Computed values

## orthorhombic copper germanide(100) surface, 6.2 Å thick layer
DFT (PBEsol) results
electron work function: 4.80 eV
measured: Cu3Ge (ε1, orthorhombic, Pmmn): work function = 4.47 eV (film, epitaxial on c-plane sapphire, average, calibrated against HOPG, KPFM)

## intermetallic Pt5Al(10-10) surface (P-62m, #189), 8.3 Å thick layer
DFT (r2SCAN) results
electron work function: 5.34 eV

## intermetallic WPtNi(110) surface (I4mm, #107), 5.8 Å thick layer
DFT (r2SCAN) results
electron work function: 4.95 eV

## D019 Ir3W(10-10) surface, 4.8 Å thick layer
DFT (r2SCAN) results
electron work function: 5.01 eV

## intermetallic TiPd2Sn(100) surface (I4/mmm, #139), 6.4 Å thick layer
r²SCAN+D3(BJ)-ATM results
electron work function: 4.43 eV

## intermetallic Sc4IrNi2(0001) surface (R-3m, #166), 21.5 Å thick layer
DFT (r2SCAN) results
electron work function: 2.66 eV

## calcium platinum aluminum germanide CaPt2AlGe (P4/nmm, #129), (100) slab, 4.1 Å thick layer
rMS-RPBEl results
electron work function: 3.41 eV

## Ra2Sn (Fm-3m), (311) surface, 10.2 Å film
r²SCAN+SOC results
electron work function: 2.37 eV